Simulation summary

DFT-LDA run on rock-salt MgO with 1 Sc on Mg sites and 1 N on O sites in a 16-formula-unit supercell, lowest-energy configuration found, zero stress, space group I4mm, pseudocubic axes with a ≤ b ≤ c (remark: not checked against measurements; includes local shifts around the defects) finished: mean polar displacement of Mg along a = 0.000 Å, mean polar displacement of Mg along b = 0.000 Å, mean polar displacement of Mg along c = 0.004 Å, ionic polarization from formal charges = 2.2 μC/cm²
GGA-PBEsol run on rock-salt MgO with 2 Y for Mg and 1 Mg vacancy in 16 formula units, lowest arrangement found, stress-free, space group C2, pseudocubic axes a ≤ b ≤ c (remark: not checked against measurements; includes local shifts around the defects) finished: mean polar displacement of Mg along a = 0.000 Å, mean polar displacement of Mg along b = 0.008 Å, mean polar displacement of Mg along c = 0.008 Å, ionic polarization from formal charges = 0.4 μC/cm²